HISS gives the complex formed by a fluorine dopant on a nitrogen site and hydrogen in an interstitial position in gallium mononitride (total spin moment of 0 μB in the +3 charge state and 1 μB in the +2 charge state) (remark: one charge is never the lowest (negative U); the pair isn't bound at some charges; such values missed their lab check) a vertical photoionization energy for electron emission from charge state +2 of 2.36 eV and a vertical emission energy for radiative hole capture at charge state +2 of 1.70 eV.
r2SCAN+rVV10 predicts that a slab model of the antipolar orthorhombic Pbca HfO₂ (001) surface (free-standing, 6 cation layers) (hkl with respect to a = 10.0 Å, b = 5.2 Å, c = 5.0 Å, bare surfaces, 1 Al on Hf sites and 1 interstitial H per 52 Å² supercell, dopants in cation layer 2 from the surface) (remark: not checked against measurements; includes a lasting rearrangement of the host; includes a move of the H to the surface; the k-mesh can miss a band edge) has a depth of the valence band maximum below the vacuum level of the face near the dopants of 6.07 eV, an ionisation energy of the far face of 7.09 eV, an EEA at the dopant-side face of 2.03 eV, an electron affinity (E_vac − EC), far face of 3.05 eV and a calculated bandgap energy (counting any surface states) of 4.04 eV.
r2SCAN+rVV10//rev-vdW-DF2 gives the reaction of adsorbed cyclo[C(O)CHCH₂CHCHCHCHCH] with adsorbed O to adsorbed cyclo[C(O)CCH₂CHCHCHCHCH] and OH on Rh(100) (remark: not checked against measurements) a reaction energy with each species adsorbed separately of 0.51 eV.
r2SCAN+rVV10 gives a bilayer of ZrSSe (S-Zr-Se from the bottom) on ZrSe2 in AbC BaC stacking (sites lettered from the bottom, anions in capitals, strained to a common lattice) (remark: not checked against measurements) a stacking energy ΔE_stack relative to the AbC AcB registry of -0.18 meV per unit cell, a vertical distance between the nearest atomic planes of adjacent layers of 3.124 Å, a ΔV (top vacuum − bottom vacuum) of -109.0 mV, an interlayer shear mode of rigid layers of 13.7 1/cm, a rigid-layer compressional mode frequency of 32.6 1/cm and a transferred electron density Δn (bottom layer → top layer) of 0.95 ×10¹² cm⁻².
PBEsol on r2SCAN geometries gives lanthanum diffusion by exchange with a vacancy in niobium trialuminide (I4/mmm) (substituting for Al, as a complex with a vacant Al site) (remark: not checked against measurements) an Eb(solute–vacancy), with Eb > 0 for attraction of 1.21 eV.
r2SCAN predicts that S on O's site next to Sr on Hf's site in monoclinic HfO2 (P21/c) (charge 0, on the O site with 3 Hf at 2.04 to 2.14 Å, atom: Sr with 6 O at 2.26 to 2.48 Å and 1 S at 2.72 Å, part of the defect) has a net Bader charge on Sr in the ground state of 1.56 e.
rev-vdW-DF2 predicts that the band of the bend of OH bonded to Al (the higher in wavenumber of 2 such; one mode per cell) at the reacting site before the step Al-O-H* + Hf(NMe2)4 → Al-O-Hf(NMe2)3* + HNMe2 (earlier: AlMe3 monomer binds at O-H and loses Me as CH4, then H2O replaces the grafted group's Me with OH, releasing CH4 (twice)) on Q³ α-cristobalite SiO₂(101) surface (4.9 SiOH nm⁻²) (1.6 nm² supercell) (remark: such values missed their lab check in r2SCAN+rVV10; less sure, as it couples to atoms that were held) has a harmonic vibrational frequency of 688 1/cm.
ωB97X-D3(BJ) predicts that the transition state of the gas-phase protolysis Pt(CH3)2(cod) + CH3CH2OH → Pt(CH3CH2O)(CH3)(cod) + CH4 (singlet path; cod: 1,5-cyclooctadiene) has a bond-forming H···C distance of 1.39 Å and a Mayer's bond order for the nascent hydrogen-carbon bond of 0.49.
HSE06 on r2SCAN geometries gives an O atom (bonded to 2 In and 1 Zn; 3.40 Å from the defect) at an O vacancy with one H 3.5 Å away (charge -1; as H on metal; the missing O was bonded to 1 In, 1 Ga and 1 Zn; the metals nearest to the vacant site are Zn at 1.7 Å, In at 1.9 Å, In at 2.4 Å, Zn at 3.3 Å and In at 3.4 Å) in amorphous multicomponent oxide with In, Ga and Zn cations in a mole ratio of 2:1:2 (remark: such values missed their lab check; a learned potential made the glass; it may ionize in a larger cell; metals trap two of the electrons, and in HSE06 such forms are almost never as stable as charge +1) a ¹⁷O C_Q of 5.61 MHz.
TASK on r2SCAN+rVV10 geometries predicts that (0001)-oriented wurtzite AlN between short-circuited titanium-terminated TiN(111) electrodes (8 cation planes thick, rock-salt TiN strained to fit the film, abrupt single-domain model, with 2/3 N added for each outermost cation at its top interface, polarized away from the top interface) (remark: not checked against measurements; an electrode reconstructed; sensitive to spin in the reference capacitor) has an electron barrier shift ΔΦe at the upper interface (nonstoichiometric minus stoichiometric) of 1.19 eV.
LAK on r2SCAN geometries predicts that an O atom (neighbours Ga at 1.92 Å (which has 6 O), In at 2.03 Å (4 O), In at 2.20 Å (6 O); 3.03 Å from the defect) at an O vacancy (charge 0; the missing O was bonded to 1 In and 2 Ga; nearest metals In at 1.3 Å, Ga at 1.6 Å, In at 3.5 Å, Ga at 3.5 Å and Ga at 3.5 Å) in amorphous In-Ga oxide (In:Ga = 1:1) (remark: such values missed their lab check; a learned potential made the glass; includes a lasting rearrangement of the glass) has a ¹⁷O C_Q of 5.69 MHz and an EFG asymmetry parameter η of 0.83.
PBEsol (partly with r2SCAN force constants) + T-matrix and Boltzmann transport predicts that a rhodium dopant on a germanium site in zinc-blende Ge₀.₅Si₀.₅ (ordered host, 1×10²⁰ defects per cm³ in charge state 0, spin 2S = 1) (remark: the same calculation in r2SCAN missed its lab check; leaves out scattering by the defect's spin or reorientation; rough, as its electronic state depends on the k-points; the real, disordered material conducts heat much less well) has an average inverse relaxation time for phonon-defect scattering at 0.5 THz (mass term only) of 0.0021 ns⁻¹, an average inverse relaxation time for phonon-defect scattering at 1 THz (mass term only) of 0.040 ns⁻¹, an average inverse relaxation time for phonon-defect scattering at 1.5 THz (mass term only) of 0.29 ns⁻¹, an average inverse relaxation time for phonon-defect scattering at 2 THz (mass term only) of 2.3 ns⁻¹, an average inverse relaxation time for phonon-defect scattering at 3 THz (mass term only) of 13 ns⁻¹ and an average inverse relaxation time for phonon-defect scattering at 4 THz (mass term only) of 9.4 ns⁻¹.
r2SCAN gives an O atom (bonded to 1 Ga and 3 Zn at 1.88 to 2.15 Å) (the higher in coupling of 2 such) in amorphous GaZnO_x (Ga/Zn = 1/2) (pristine structure from quench run 3) (remark: such values missed their lab check; a learned potential made the glass) a ¹⁷O C_Q of -2.18 MHz and an EFG asymmetry parameter η of 0.77.
harmonic transition-state theory on r2SCAN+rVV10//rev-vdW-DF2 predicts that the reaction Sc(Me-amd)3* → Sc(CH3NC(CH3)NCH2)(Me-amd)2* + H* on Al/Sc-terminated Al3Sc(111) precovered with 2.5 CH3CH(CH2)CH3 per nm² (2.03 nm² cell, Me-amd: N,N'-dimethylacetamidinate) (remark: the same calculation in rev-vdW-DF2 missed its lab check on clean surfaces' barriers; may be too fast, as any rise to the separated fragments isn't counted) has a log10(k1/s⁻¹), forward step, T = 200 °C of 3.9, a log10(k1/s⁻¹), forward step, T = 300 °C of 5.6, a log10(k1/s⁻¹), forward step, T = 400 °C of 6.8 and a decadic logarithm of the reactive sticking coefficient at 300 °C in the absence of blocking by the layer of -1.6.
r2SCAN+rVV10 gives the reaction O-Y(C5H5)2* + H2O → O-Y(C5H5)(OH)* + CpH (co-reactant's ligand exchange; following O-H* + YCp3 → O-Y(C5H5)2* + CpH; the grafted Y is bonded to one O and one OH of the surface) on bixbyite Y₂O₃(111) with a bridging hydroxyl coverage of 3.1 OH/nm² (surface cell area 1.94 nm²) (remark: this method missed its lab check on barriers; the barrier may be largely the molecule's release from another site) an activation energy with respect to the adsorbed reactant of 1.19 eV, a relative energy of the transition state (zero = separated reactants) of 0.06 eV, a reverse barrier from the adsorbed products of 0.46 eV and an energetic span of the reaction path, desorption included (largest rise from any state to a later one) of 1.32 eV.
r2SCAN predicts that molybdenum hemicarbide (Pbcn) (ζ-Fe₂N structure, a < c < b, shear along [001] on (010), remaining stresses relaxed to zero) has a length of the most stretched Mo–C bond at 17.5% shear strain of 2.252 Å.